First-principles data

SevenNet-l3i5 (machine-learned potential) gives trigonal In₃As₂Sb (P3m1, No. 156) a bulk modulus of 43 GPa.
SevenNet-0 (machine-learned potential) predicts that NbZr3O8 (Pmm2) has a bulk modulus of 141 GPa.
r2SCAN meta-GGA predicts that orthorhombic Hf₂ZrCrN₄ (Pmm2, No. 25) (remark: doubtful: it includes the strain energy of another functional's geometry) has a formation energy from the elements of -1.67 eV per atom.
HSE06@PBE predicts that monoclinic ordered ZnS₀.₅Se₀.₅ (Cm, No. 8) (+3.6% shear strain between [001] and [010]) has a theoretical minimum direct energy gap of 2.722 eV.
PET-OMat-S (machine-learned potential) gives orthorhombic SrCaMn₂O₅ (Pmmm, No. 47) a mean atomic volume of 12.9 Å^3/atom.
DFT (PBEsol) gives hexagonal La₂Sc₂Si₃ (P6̄m2, No. 187) a theoretical density of 3.817 g/cm^3, an average nearest-neighbor distance of 2.677 Å, a unit-cell edge length a of 4.477 Å, a lattice constant c of 11.33 Å and a mean first-shell distance ⟨R⟩ for the Sc site of 2.759 Å.
PBE+U predicts that hexagonal Sr₄Co₃F₁₄ (P6̄2m, No. 189) has a formation energy from the elements of -3.38 eV per atom.
GFN1-xTB (tight binding) gives trigonal ordered W₀.₅Mo₀.₅S₀.₅Se₁.₅ (P3m1, No. 156) (+1.5% shear strain between [1-100] and [11-20]) a theoretical minimum direct energy gap of 1.525 eV.